Computed values

We ran SCAN on a neutral Li vacancy in LiIO3 (P63) (30-atom cell, from the pure elements) (remark: doubtful: it includes the strain energy of another functional's geometry) and found that its formation enthalpy is 5.57 eV. When a neutral P vacancy (VP) (site 2 of 2) in Al₅P₂As₂Sb (No. 44) (30-atom cell, from the pure elements) is calculated with PET-OMat-S (machine-learned potential), the formation enthalpy is 4.02 eV. We ran PBEsol+D3(BJ) on a neutral S vacancy (VS) (site 1 of 2) in Li₃BS₃ (No. 62) (28-atom cell, from the pure elements) (remark: doubtful: it includes the strain energy of another functional's geometry) and found that its formation enthalpy is 4.30 eV. We ran MACE-MPA-0 (machine-learned potential) on a neutral O vacancy (VO) (site 2 of 3) in Si₂GeO₆ (No. 5) (36-atom cell, from the pure elements) and found that its formation enthalpy is 5.93 eV. When a neutral Nb antisite on the In site (NbIn) in InAlNb₆ (No. 200) (32-atom cell, from the pure elements) is calculated with rSCAN (remark: doubtful: it includes the strain energy of another functional's geometry), the formation enthalpy is -0.20 eV. We ran rev-vdW-DF2 on a neutral Mo antisite on the Se site (MoSe) in 2H-MoSe₂ (No. 194) (24-atom cell, Mo-rich) and found that its formation enthalpy is 3.89 eV. When a neutral Zn vacancy (VZn) (site 2 of 3) in Zn₅CdO₆ (No. 25) (24-atom cell, from the pure elements) is calculated with GGA-PBE, the formation enthalpy is 5.30 eV. When a neutral Si vacancy (site 2 of 9) in CSi3 (Pm) (24-atom cell, C-rich) is calculated with r²SCAN+rVV10 (remark: doubtful: it includes the strain energy of another functional's geometry), the formation enthalpy is 0.76 eV.